HSE06 hybrid DFT run on AlInPSb (R3m, no. 160), neutral indium-on-aluminum antisite defect (next to 3 P and 1 Sb), 32-atom cell, from the pure elements finished: defect formation energy = 0.14 eV
r2SCAN+rVV10 run on VTi3C2 (P63/mmc, no. 194), neutral vanadium-on-titanium antisite defect (6-fold site), 48-atom cell, from the pure elements (remark: doubtful: the cells may differ in a second way, such as a distortion that only some of them made, so their differences needn't come from the stated change) finished: defect formation energy = 0.28 eV
HSE06 hybrid DFT run on Ga2Ir3La3 (P21/m, no. 11), neutral vacant lanthanum site (8-fold site), 32-atom cell, from the pure elements (remark: doubtful: it includes the strain energy of another functional's geometry) finished: defect formation energy = 3.58 eV
SevenNet-l3i5 (machine-learned potential) run on Pb6S2Se3Te (P-1, no. 2), neutral vacant lead site (next to 2 S, 3 Se and 1 Te), 36-atom cell, from the pure elements finished: defect formation energy = 1.13 eV
DFT (PBEsol) run on Pd12Y3La (P4/mmm, no. 123), neutral native palladium interstitial, 32-atom cell, from the pure elements finished: defect formation energy = 1.79 eV
MACE-MPA-0 (machine-learned potential) run on AlCu6Mg (P-6m2, no. 187), neutral vacant copper site (site 2 of 2), 24-atom cell, from the pure elements finished: defect formation energy = 0.84 eV
HSE06 hybrid DFT run on LiK2As (Cmcm, no. 63), neutral arsenic-on-lithium antisite defect, 32-atom cell, from the pure elements (remark: doubtful: it includes the strain energy of another functional's geometry) finished: defect formation energy = 0.64 eV
PET-MAD-S 1.6 (machine-learned potential) run on Chevrel-phase Mo6YS8, neutral yttrium-on-molybdenum antisite defect, 30-atom cell, from the pure elements finished: defect formation energy = -0.99 eV
DFT (PBEsol) run on Al2Co8MoNb (P3m1, no. 156), neutral vacant cobalt site (site 1 of 4), 36-atom cell, from the pure elements (remark: doubtful) finished: defect formation energy = 1.45 eV
SOGGA run on Cu2GaAl3 (P-4m2), neutral Al vacancy (site 3 of 3), 48-atom cell, from the pure elements (remark: doubtful: it includes the strain energy of another functional's geometry) finished: defect formation energy = 2.18 eV
PET-MAD-S 1.6 (machine-learned potential) run on SnPt5P (P4/mmm, no. 123), neutral vacant platinum site (11-fold site), 28-atom cell, from the pure elements finished: defect formation energy = 0.65 eV
DFT (PBEsol) run on Sn2Pt7Ba3 (C2/m, no. 12), neutral vacant platinum site (6-fold site), 36-atom cell, from the pure elements finished: defect formation energy = 2.10 eV
r2SCAN meta-GGA run on Pt4Zr3Sb4 (I-42m, no. 121), neutral vacant zirconium site (site 2 of 2), 33-atom cell, from the pure elements finished: defect formation energy = 4.57 eV
DFT (PBEsol) run on Au6Cu (P4/mmm), neutral Au vacancy (8-fold site), 28-atom cell, Cu-rich finished: defect formation energy = 1.18 eV
DFT (PBEsol) run on SiSn (Fmmm), neutral H interstitial, 32-atom cell, Sn-rich finished: defect formation energy = 0.34 eV
r2SCAN meta-GGA run on Ru2ZrSc (Fm-3m, no. 225), neutral ruthenium-on-zirconium antisite defect, 32-atom cell, from the pure elements finished: defect formation energy = 2.60 eV